## monoclinic ZrW2O8 (zirconium tungstate) in C2/c
HSE06 with spin-orbit coupling where it matters, at 300 K results
m*_DOS,e (HSE06): 1.62 m0

## orthorhombic Sc2ZrCo (210) in Pnma, no spin
r2SCAN meta-GGA results
γ_surf: 1.59 J/m²